| formula | symmetry | system | method | share of κ_lat due to interband phonon tunnelling at room temperature (r2SCAN, Boltzmann equation, mass substitution on one element) [%] | r2SCAN BTE 4ph share of heat-carrying phonon scattering at room temperature with mass substitution on one element [%] | Λ50 at room temperature (phonon BTE, r2SCAN, mass of one element changed) [nm] | BTE-calculated LTC along the a axis at room temperature using r2SCAN with one element assigned a different mass [W/m·K] | b-axis lattice thermal conductivity at room temperature (BTE, r2SCAN) with the atomic mass of one element changed [W/m·K] | κph ∥ c (300 K, phonon BTE, DFT-r2SCAN, modified mass for one element) [W/m·K] |
|---|---|---|---|---|---|---|---|---|---|
| Al₂InN₃ | P6₃mc | temperature: 300, mass of: In, mass: 27.0 | Boltzmann equation in r2SCAN, with In's mass set to 27 | 0.00 | 3.0 | 160.1 | 129.68 | 129.68 | 75.73 |
| orthorhombic perovskite HfCaO₃ | - | temperature: 300, mass of: Ca, mass: 10.0 | Boltzmann equation in r2SCAN, with Ca's mass set to 10 | 8.00 | 9.0 | 47.3 | 5.90 | 6.44 | 7.06 |
| GaMg₂AsN₄ | Pmn2₁ | temperature: 300, mass of: Mg, mass: 72.0 | Boltzmann equation in r2SCAN, with Mg's mass set to 72 | 0.45 | 2.7 | 281.5 | 55.73 | 42.81 | 57.84 |
| Lu₃LaS₆ | P2₁/m | temperature: 300, mass of: Lu, mass: 138.9 | Boltzmann equation in r2SCAN, with Lu's mass set to 138.9 | 5.89 | 4.3 | 37.0 | 2.57 | 4.54 | 3.52 |
| CaSeO₃ | P2₁/c | temperature: 300, mass of: Se, mass: 179.7 | Boltzmann equation in r2SCAN, with Se's mass set to 179.7 | 11.66 | 7.0 | 25.4 | 2.02 | 3.19 | 2.89 |
| SrGeSe₂ | P2₁/c | temperature: 300, mass of: Ge, mass: 207.2 | Boltzmann equation in r2SCAN+rVV10, with Ge's mass set to 207.2 | 7.09 | 7.8 | 9.6 | 1.94 | 1.21 | 2.60 |
| Ag₂O₃ | Fdd2 | temperature: 300, mass of: O, mass: 108.0 | Boltzmann equation in r2SCAN, with O's mass set to 108 | 2.51 | 4.8 | 74.3 | 9.85 | 9.32 | 5.14 |
| stannite ZnCu₂GeS₄ | - | temperature: 300, mass of: Ge, mass: 118.7 | Boltzmann equation in r2SCAN, with Ge's mass set to 118.7 | 1.60 | 15.7 | 204.9 | 10.67 | 10.67 | 9.62 |
| WZr₃N₆ | Cmc2₁ | temperature: 300, mass of: N, mass: 28.0 | Boltzmann equation in r2SCAN, with N's mass set to 28 | 9.00 | 3.0 | 31.1 | 5.32 | 3.56 | 5.78 |
| LuScO3 | P63cm | temperature: 300, mass of: Lu, mass: 88.9 | Boltzmann equation in r2SCAN, with Lu's mass set to 88.9 | 7.88 | 4.6 | 54.7 | 9.93 | 9.93 | 8.97 |
| CaSiTeO₆ | P312 | temperature: 300, grain: 20, mass of: Ca, mass: 137.3 | Boltzmann equation in r2SCAN, with Ca's mass set to 137.3 | 1.35 | 5.5 | 35.4 | 12.45 | 12.45 | 6.21 |
| MgCu₂SiSeS₃ | Cm | temperature: 300, mass of: Mg, mass: 200.6 | Boltzmann equation in r2SCAN, with Mg's mass set to 200.6 | 1.80 | 13.1 | 174.7 | 4.95 | 4.88 | 4.29 |